compound	space group	case	functional	remark	result
hydroxylated monoclinic HfO2(-111), with 2.3 terminal OH and 2.3 bridging OH per nm²	-	reaction O-H* + InCl3 → O-InCl2* + HCl (first ligand exchange), 1.31 nm² cell	HSE06-D3(BJ)//r2SCAN+rVV10	-	theoretical HOMO–LUMO gap of the thin slab before reaction (including surface states) 5.93 eV; vacuum-aligned highest occupied eigenvalue of the initial slab -7.75 eV; vacuum-aligned lowest empty level of the slab before the surface reaction -1.82 eV; theoretical energy gap of the reacted thin slab including surface states once any gaseous product has left 4.91 eV; E_HOMO − E_vac of the slab after the reaction step with any gaseous product removed -7.73 eV; vacuum-referenced LUMO level of the slab after the step and desorption of any gaseous product -2.82 eV
α-Al2O3	R-3c	Ge on Al's site next to a vacancy of O, net spin 0 μB at charge +1 and 1 μB at charge 0	r2SCAN	such barriers missed their lab check, and real ones can be far lower	classical barrier for electron capture at charge state +1 (configuration-coordinate diagram) 0.17 eV; Marcus activation energy for electron capture by the defect in charge state +1 0.18 eV; Marcus barrier for valence-band hole capture by the 0 charge state 2.42 eV
isolated neutral Hf–Tl atom pair	-	lowest-energy state found, with respect to the isolated atoms	scalar-relativistic r2SCAN	not checked against measurements	two-body interaction energy at 1 Å separation 325.6 eV; two-body interaction energy at 1.1 Å separation 207.0 eV
an extra Nb atom in hydrogenated amorphous silicon nitride (SiN:H) with 20% H	-	charge +4, Fermi level at mid-gap, mean over cells' lowest sites	r2SCAN+rVV10 on r2SCAN geometries	not checked against measurements; the glass is a bond-switching model; the guest binds to a flaw of the glass in some cells	incorporation energy with respect to bulk Nb 6.22 eV; solution energy with a gas-phase Nb atom as reference -0.54 eV
bare WC(0001), ending in W	-	ordered monolayer of the thiol C12H26S (R-SH → RS* + ½ H2, R = dodecyl), coverage 4.55 molecules nm⁻², 1 per surface cell	rev-vdW-DF2	-	gauche defect count of the molecular tails 0 per cell; mean number of surface anchoring bonds 3 per molecule; mean S_ads–W_surf bond length 2.50 Å
gaseous V(SiH3)3	-	name: tris(silyl)vanadium	ωB97M-V//ωB97X-D3(BJ)	not checked against measurements; spin-contaminated	vertical detachment energy of the rearranged anion 3.39 eV
elementary step NH3* → NH2* + H* on EtCp-covered Ru(10-15) (1.8 EtCp nm⁻²)	-	slab area 1.69 × 10⁻¹⁴ cm² per cell	rev-vdW-DF2	this method missed its lab check on clean surfaces' barriers; the clean surface's cell may differ in width	E_TS(covered) − E_TS(clean), both relative to the gas phase 0.37 eV
zinc blende InP	-	O–Si defect pair (OP–SiIn), charge 0, Cs symmetry, local vibrational mode: the 5th highest of 8, mostly of atoms other than the defect's O and Si, in a phonon gap	r2SCAN	-	mode KE fraction on one P (2.40 Å from defect Si) 0.24; kinetic energy fraction of the mode localized on the larger contributor of the 2 P neighbors at 2.30 Å from the defect Si 0.08; fractional contribution to the mode kinetic energy from a P atom in the neighbourhood of the defect 0.08; fractional contribution of the defect's oxygen atom to the kinetic energy of the mode 0.05; mode KE fraction on one P at 2.30 Å from defect Si (lower of 2 values) 0.03; fractional contribution of the defect's silicon atom to the kinetic energy of the mode 0.03
Co(tmeda)Cl2 adsorbed on Si-terminated CoSi2(111) precovered with 6.1 I per nm²	-	1.49 nm² cell, tmeda: tetramethylethylenediamine	RPBE//rev-vdW-DF2	the same calculation in rev-vdW-DF2 missed its lab check on clean surfaces; an adsorbed state may be short-lived	ΔE_ads (negative for stable adsorption) 0.95 eV
aqueous [ReO3(C3H3O4)(H2O)2]	-	distorted octahedral, singlet, ligand bound by 1 carboxyl O, protonated at carboxyl O; ligand, in any protonation state: malonate	B3LYP-D4/C-PCM with no outer waters	-	largest harmonic vibrational wave number ν̃ 3776 cm⁻¹
amorphous SiO2 with 1.4 free OH per nm²	-	one impact of a neutral 25 eV Ar atom, incident along the normal, aimed at a point 0.1 Å from the highest Si atom, on a line that passes 1.28 Å from O at the top and 1.96 Å from H 0.1 Å above the top, slab at 0 K	r2SCAN molecular dynamics	the total energy wasn't well conserved; one trajectory, not a mean; a learned potential made the glass	maximum recoil energy of any O target atom 5.43 eV; maximum recoil energy of any Si target atom 3.86 eV; maximum recoil energy of any H target atom 0.71 eV
amorphous indium-gallium oxide (2:1 In:Ga)	-	O atom (bonded to 2 In and 2 Ga at 1.88 to 2.27 Å), quenched sample no. 5, free of defects	r2SCAN with semicore states	such values missed their lab check; a learned potential made the glass	¹⁷O C_Q 1.56 MHz
reaction chd* → cyclo[CH2CHCHCHCHCH]* + H* on Ir(111) precovered with 1.9 hfac per nm²	-	1.61 nm² cell, chd: 1,3-cyclohexadiene, hfac: hexafluoroacetylacetonate	optB88-vdW//rev-vdW-DF2	the same calculation in rev-vdW-DF2 missed its lab check on clean surfaces' barriers; any barrier to entering the layer is left out	transition-state energy relative to the gas-phase reactant -1.96 eV
alpha-quartz GeO2	-	substitutional Y impurity at the Ge site (YGe), charge +1, spin 1, about C1 symmetry, nucleus: O with 2 Ge at 1.75 to 1.76 Å, 5.36 Å from the atom with the most spin	r2SCAN on HSE06 geometries	a lower, rearranged state exists; the ground state is unsure	C_Q(¹⁷O) -6.99 MHz; local spin population from Voronoi analysis 0.033 electrons
clean (110) surface of GaAs	-	C atom (bonded to 2 H, O and C; one of 4 alike) of intact adsorbed Si(OEt)4, surface coverage 0.74 nm⁻²	PBEsol ΔSCF on r2SCAN+rVV10 geometries	its lab check passed, but had no case like this; less sure, as electrons probably drifted into a level that the hole pulls down	binding energy E_b of the carbon 1s level with respect to the vacuum level of the surface without adsorbates (calibrated to one measured line) 291.56 eV
amorphous Ta2O5 bearing 4.7 OH groups per square nanometer	-	N atom (bonded to 2 C, and to Ta of the surface) of intact adsorbed pyridine, surface coverage 0.79 nm⁻²	HSE06 ΔSCF on r2SCAN+rVV10 geometries	not checked against measurements; one small patch, and a learned potential made the glass; the surface is metastable, as it has a lower form	core-level binding-energy shift of N 1s with respect to N bonded to 2 C in pyridine vapor -0.14 eV
amorphous gallium-zinc oxide (1:5 Ga:Zn)	-	Zn atom (bonded to 4 O and 1 H; to 4 O without the defect; 2.02 Å from the defect) at interstitial H (charge -1; as H on metal; nearest metals Zn at 1.5 Å, Zn at 2.0 Å, Zn at 2.7 Å, Zn at 2.8 Å and Zn at 3.0 Å)	LAK on r2SCAN geometries	such values missed their lab check; a learned potential made the glass; usually not the lowest form at this charge; the sign means little, as η is near 1	nuclear quadrupole coupling constant C_Q of ⁶⁷Zn 9.3 MHz
Hf2Si	I4/mcm, #140	O–vacancy defect pair (O_i–Vac_Hf)	r2SCAN	not checked against measurements	formation energy relative to the most stable O site in the extreme Hf-rich limit, where a native defect has zero formation energy 4.61 eV; formation energy relative to the most stable O site in the extreme Si-rich limit, where a native defect has zero formation energy 2.39 eV; relative formation energy of O (most stable site = 0) at chemical potentials midway between the two limits 3.50 eV
clean β-Si3N4(0001) surface	-	reacted CHF3 (split into CHF (on N) and 2 × F (on Si)), surface coverage 0.67 nm⁻²	r2SCAN on r2SCAN+rVV10 geometries	the surface is metastable, as it has a lower form; other products may be lower	ΔE_vac (adsorbate-covered minus adsorbate-free surface) -0.01 eV
the reaction AlFI* → AlF* + I* on Al-terminated D023-ZrAl3(110)	-	-	r2SCAN+rVV10//rev-vdW-DF2	the same calculation in rev-vdW-DF2 missed its lab check	intrinsic activation energy of the surface step, from the adsorbed reactant 0.17 eV
layered hexagonal phase of ZnO with gallium on 8.33% of the cation sites and a compensating cation-vacancy concentration of 4.17% of those sites, constrained to stay flat	-	fully relaxed, single Zn42Ga4O48 SQS	LDA	not checked against measurements	relative energy with respect to the wurtzite phase 93.8 meV per formula unit
silicon (100)-(2×1) with a single hydrogen on each dimer atom, after adsorbing 5.1 HF per square nanometre	-	periodic surface cell, 1.18 nm² in area	r2SCAN+rVV10	a rebuilt layer, which a real surface needn't reach; this method missed its lab check on level shifts	valence-band maximum (VBM) of the upper half-slab on the absolute vacuum scale -6.01 eV; conduction band edge of the slab's upper half on the absolute (vacuum) scale -4.34 eV
gas-phase formation of Ga(SiCl3)(CH3)2 and SiCl3CH3 from Ga(CH3)3 and Si2Cl6 by silylation	-	-	PW6B95-D3(BJ)//ωB97X-D3(BJ)	not checked against measurements	heat of reaction ΔH at 298 K -57.8 kJ mol⁻¹
gas-phase dissociative ionization e⁻ + ScH(OiPr)2 → ScH(OiPr) + OiPr⁺ (rearranged) + 2 e⁻	-	-	B2GP-PLYP-D3(BJ)//ωB97X-D3(BJ)	not checked against measurements	thermodynamic threshold energy at 0 K 10.84 eV
bare Cu2O(111)	-	F atom (bonded to Cu of the surface) of reacted HF (split into F (on Cu) and H (on O)), coverage 0.81 per nm²	HSE06 ΔSCF on r2SCAN+rVV10 geometries	not checked against measurements; another termination may be more stable; the surface is metastable, as it has a lower form; includes a rearrangement of the slab; other products may be lower	F 1s binding energy minus that of F bonded to H in gaseous HF -6.47 eV
HfSi2	Cmcm, #63	free-standing (010) slab, 3.89 nm thick,, 26 atomic layers thick, Si surface and Hf subsurface layers 2.10 Å apart on each side before relaxation, [001] transport at 300 K, resolved by projection onto atom-centered spheres	r2SCAN	-	G_surf/G_total (ballistic, surface states having over 75% of their weight within 5 Å of the surface) 28 %
zircon-type ZrSiO4	-	La–Y defect pair (LaZr–YZr), charge 0, spin 1, about C1 symmetry, nucleus: O with 1 Si at 1.60 Å, 1 Y at 2.29 Å and 1 La at 2.40 Å, 5.61 Å from the atom with the most spin	PBEsol on HSE06 geometries	the defect's images may have set the spin's place	isotropic ¹⁷O hyperfine constant A_iso -4.22 MHz; electron–nuclear dipolar coupling constant T for ¹⁷O (A∥ = A_iso + 2T) -21.1 MHz; C_Q(¹⁷O) -3.97 MHz; local spin population from Voronoi analysis 0.266 electrons
pre-reaction complex of the gas-phase ligand exchange Ta(CH3O)5 + Zn(C2H5)2 → Ta(C2H5)(CH3O)4 + Zn(C2H5)(CH3O)	-	spin singlet	ωB97X-D3(BJ)	-	d(Zn–O) for the bond formed by the reaction 2.41 Å; zinc-oxygen bond order from Mayer analysis for the bond that the reaction forms 0.08
individual Sr atom on a free-standing 1H-MoSe2 membrane with a hole of one Mo atom and the six Se atoms bonded to it	-	-	rev-vdW-DF2 on r2SCAN+rVV10 geometries	the same calculation in r2SCAN+rVV10 missed its lab check; the empty opening is metastable	adsorption energy at the most stable site, relative to the isolated atom (positive = bound) 5.15 eV; saddle-point energy for permeation relative to the free atom -4.73 eV; energy of the lowest-energy site referenced to the adatom on the pristine sheet -4.16 eV; energy at the through-sheet saddle point with respect to an adatom on the defect-free sheet -3.73 eV
short-circuited CoSi2(001)/Hf0.5Zr0.5O2(001)/CoSi2(001) capacitor with a ferroelectric Pca2_1 film and Si-terminated electrodes	-	8 cation planes thick, ordered alloy, fluorite-type CoSi2 strained to fit the film, abrupt single-domain model, polarization counted from cubic fluorite, with 1/2 O added and 1/2 H added for each outermost cation at its top interface, polarized away from the top interface	PBEsol on r2SCAN+rVV10 geometries	not checked against measurements; the electrode is strained by up to 5.1%; an electrode reconstructed	Φ_n(top interface) − Φ_n(stoichiometric top interface) 0.75 eV
an O vacancy near the interface of SiO2 on Si3N4 (model 2)	-	5.4 Å into the amorphous SiO2 from interface 1, at a site bonded to 2 Si	r2SCAN	one site in one model; the carrier is trapped on other atoms nearby; its rebonding leaves an atom further out short of a bond; the same calculation in HSE06 missed its lab check	effective correlation energy U (negative for negative-U behavior), charge state +1 -0.82 eV
heavily tin-doped BAs (F-43m, 2.3×10²¹ dopant atoms/cm³ on 6.25% of the boron sites)	-	periodic dopants in charge state q = 0, undoped lattice parameters from r2SCAN, w/o SOC	r2SCAN	not checked against measurements	rigid-band E_F − E_CBM of the pure host at equal electron concentration 0.440 eV; D(E_F) for rigid bands of the pure host at matched electron density 9.4e+21 per eV per cm³